Calculated properties

1. free-standing (-111) slab of monoclinic (P21/c) ZrO2 with 5 cation layers, with 2 × (O replaced by NH) on each face per 44 Å² cell: r2SCAN+rVV10 (remark: not checked against measurements) surface energy (mean of both faces, relative to the crystal and free NH3 and H2O at 0 K) 2.08 J/m^2, E_rel w.r.t. bulk monoclinic P21/c, NH3(g) and H2O(g) at 0 K 577.1 meV per cation, reaction energy ΔE per replacement of O with NH on the pristine film, consuming NH3 and releasing H2O (negative if favourable) 0.998 eV
2. free-standing (110) slab of monoclinic (P21/c) HfO2 with 7 cation layers, bare: HSE06 on r2SCAN+rVV10 geometries (remark: not checked against measurements) surface energy (mean of both faces) 1.70 J/m^2, E − E(bulk monoclinic P21/c) 573.7 meV per cation, absolute vacuum-level difference between the two surfaces 0.06 eV
3. a free-standing (010) film of 6 cation layers cut from monoclinic (P21/c) Hf0.5Zr0.5O2, Hf and Zr in alternate planes, with 1 × (3 O replaced by 2 N) on each face per 27 Å² cell: r2SCAN+rVV10 (remark: not checked against measurements) surface energy (mean of both faces, relative to the crystal and free NH3 and H2O at 0 K) 5.38 J/m^2, E_rel w.r.t. bulk monoclinic P21/c, NH3(g) and H2O(g) at 0 K 1488.0 meV per cation, E_sub per 2 N replacing 3 O (bare film reference, NH3 source, H2O by-product, negative if favorable) 6.130 eV, absolute vacuum-level difference between the two surfaces 2.08 eV, IP − IP_bare (each from the bulk valence band edge and averaged over both faces) -1.01 eV